Computed values

## trigonal HfZr3Se8 (space group #164)
DFT-LDA results
excess enthalpy over a mechanical mixture of P-3m1 HfSe2 and P-3m1 ZrSe2: -0.052 meV atom⁻¹